a-Zn0.55Sn0.45Ox; r²SCAN (remark: a learned potential made the glass); static dielectric constant 14.5
amorphous Si38Ba35B27 oxide; r2SCAN with HSE06's shift (remark: a learned potential made the glass); calculated Tauc gap 6.28 eV; refractive index at 633 nm 1.644
amorphous Ge26Ag20Sb16Te38; r2SCAN with HSE06's shift (remark: a learned potential made the glass); refractive index at 1550 nm 5.269
amorphous Hf76Al18La6 oxynitride with 24% N; r2SCAN+rVV10 (remark: a learned potential made the glass); density 8.595 g/cm³; Young's modulus 159 GPa; mean coordination of the cations 5.85; mean bond length 2.106 Å; formation energy -3.13 eV/atom
amorphous Si69Ta18Sc13 oxynitride with 9% N; HSE (remark: a learned potential made the glass); calculated gap with tail states 4.48 eV
a-Si0.71Al0.29O1.86; a learned potential; density 2.320 g/cm³; number density 69.45 atoms/nm³; mean coordination of the cations 4.041
amorphous zirconium aluminum oxynitride (Al/(Zr+Al) = 0.18, N/(N+O) = 0.32); r2SCAN with HSE06's shift (remark: a learned potential made the glass); calculated Tauc gap 3.56 eV; refractive index at 633 nm 2.366
amorphous silicon-boron-carbon-hydrogen (30 at.% Si, 6 at.% B, 50 at.% C and 14 at.% H, density 2.181 g/cm³); r2SCAN+rVV10 (remark: a learned potential made the glass); Young's modulus 169 GPa; mean bond length 1.831 Å; formation energy 0.274 eV/atom; pressure -4.7 GPa
amorphous Hf48Y35Al11Ti6 oxide; r²SCAN (remark: a learned potential made the glass); static dielectric constant 19.1
a-Te0.8Se0.15Sb0.05; r2SCAN with HSE06's shift (remark: a learned potential made the glass; this method failed a lab check: Tauc gap, between like materials); calculated Tauc gap 0.593 eV
amorphous La71Hf29 oxide; r2SCAN with HSE06's shift (remark: a learned potential made the glass); calculated Tauc gap 5.19 eV; refractive index at 633 nm 2.065
amorphous silicon aluminum calcium oxynitride (Al/(Si+Al+Ca) = 0.31, Ca/(Si+Al+Ca) = 0.05, N/(N+O) = 0.58); r²SCAN (remark: a learned potential made the glass); static dielectric constant 7.97
a-Si0.58Mg0.33Y0.09O1.63; r2SCAN with HSE06's shift (remark: a learned potential made the glass); calculated Tauc gap 6.41 eV; refractive index at 633 nm 1.601
a-Sn0.66Al0.25In0.09O1.83; r2SCAN with HSE06's shift (remark: a learned potential made the glass); refractive index at 633 nm 1.987
Co0.54B0.26Fe0.2 metallic glass; r²SCAN (remark: a learned potential made the glass); density 7.933 g/cm³; mean coordination 12.1; mean bond length 2.390 Å; formation energy -0.0174 eV/atom
a-Bi0.34Ti0.07Te0.59O1.83; r2SCAN with HSE06's shift (remark: a learned potential made the glass); calculated Tauc gap 3.63 eV; refractive index at 633 nm 2.256
Co0.54Fe0.32B0.14 metallic glass; r²SCAN (remark: a learned potential made the glass); density 8.086 g/cm³; mean coordination 12.4; mean bond length 2.473 Å; formation energy 0.0268 eV/atom
a-Si0.79B0.16Ti0.05O1.92; r2SCAN+rVV10 (remark: a learned potential made the glass); density 2.239 g/cm³; Young's modulus 58.0 GPa; mean coordination of the cations 3.83; mean bond length 1.598 Å; formation energy -2.91 eV/atom
a-Ti0.34Nb0.29Ba0.21Zr0.16O1.94; r2SCAN+rVV10 (remark: a learned potential made the glass); density 4.758 g/cm³; Young's modulus 79.2 GPa; mean coordination of the cations 6.31; mean bond length 2.221 Å; formation energy -3.27 eV/atom
amorphous silicon yttrium magnesium boron oxynitride (Y/(Si+Y+Mg+B) = 0.19, Mg/(Si+Y+Mg+B) = 0.18, B/(Si+Y+Mg+B) = 0.12, N/(N+O) = 0.18); r²SCAN (remark: a learned potential made the glass); static dielectric constant 8.83
a-Mg0.5Si0.36Y0.14O1.43; r²SCAN (remark: a learned potential made the glass); formation energy -3.062 eV/atom
amorphous aluminum hafnium oxynitride (Hf/(Al+Hf) = 0.43, N/(N+O) = 0.2); r2SCAN+rVV10 (remark: a learned potential made the glass); density 6.516 g/cm³; Young's modulus 150 GPa; mean coordination of the cations 5.10; mean bond length 1.974 Å; formation energy -3.00 eV/atom
silicon yttrium lanthanum scandium oxide glass (Y/(Si+Y+La+Sc) = 0.33, La/(Si+Y+La+Sc) = 0.16, Sc/(Si+Y+La+Sc) = 0.07); a learned potential; density 4.173 g/cm³; number density 72.29 atoms/nm³; mean coordination of the cations 5.552
a-Se0.53Ge0.28Ga0.19; r2SCAN with HSE06's shift (remark: a learned potential made the glass); refractive index at 1550 nm 3.127
a-In0.57Ga0.33Zn0.1Ox; r2SCAN+rVV10 (remark: a learned potential made the glass); density 6.254 g/cm³; Young's modulus 101 GPa; mean coordination of the cations 5.09; mean bond length 2.063 Å; formation energy -1.83 eV/atom
a-Se0.81Sb0.19; a learned potential; density 4.725 g/cm³; number density 32.67 atoms/nm³
a-Ta0.36Ba0.25Si0.24Zr0.15O1.93; r2SCAN with HSE06's shift (remark: a learned potential made the glass); calculated Tauc gap 5.08 eV; refractive index at 633 nm 1.887
amorphous Al45Si28Sr27 oxide; r2SCAN+rVV10 (remark: a learned potential made the glass); density 3.241 g/cm³; Young's modulus 77.7 GPa; mean coordination of the cations 4.87; mean bond length 2.060 Å; formation energy -3.21 eV/atom
amorphous Ge44As25S31; r2SCAN with HSE06's shift (remark: a learned potential made the glass); refractive index at 1550 nm 3.973
a-Hf0.5Y0.43Si0.07O1.78; r²SCAN (remark: a learned potential made the glass); static dielectric constant 17.0
amorphous aluminum silicon oxynitride (Si/(Al+Si) = 0.5, N/(N+O) = 0.45); r2SCAN+rVV10 (remark: a learned potential made the glass); density 2.943 g/cm³; Young's modulus 173 GPa; mean coordination of the cations 4.13; mean bond length 1.770 Å; formation energy -2.16 eV/atom
amorphous lanthanum silicon titanium oxynitride (Si/(La+Si+Ti) = 0.47, Ti/(La+Si+Ti) = 0.05, N/(N+O) = 0.23); r²SCAN (remark: a learned potential made the glass); calculated gap with tail states 2.86 eV